Crystal, Case, Functional, Remark, l = 0 component of the spin population in the atom's PAW augmentation sphere [electrons], α minus β p-electron population in the atom's PAW sphere [electrons], Spin-up minus spin-down d occupation in the atom's PAW sphere [electrons]
InGaZnO4 in a low-density amorphous state at 5.53 g/cm³, "Ga atom (neighbours O at 1.83, 1.87 and 1.95 Å; nearest metal Ga at 2.76 Å; 1.83 Å from the defect) with the most spin in its sphere at an O vacancy (charge +1; the missing O was bonded to 3 In and 1 Ga; nearest metals Ga at 1.8 Å, In at 2.3 Å, In at 2.5 Å, In at 2.7 Å and Ga at 3.3 Å)", r2SCAN meta-GGA, a learned potential made the glass; this form is never the stable one in HSE06, 0.147, 0.129, -0.002